Calculated properties

| crystal | case | method | remark | segregation energy from the film's middle (negative if favorable) [eV per Dy] |
|---|---|---|---|---|
| unsupported 6-cation-layer HfO2 (-111) slab cleaved from the monoclinic P21/c phase | dysprosium doping in the second cation plane, 2 Dy in place of Hf plus 1 O vacancy per 44 Å², bare surfaces | r2SCAN+rVV10 | this method missed its lab check | -0.316 |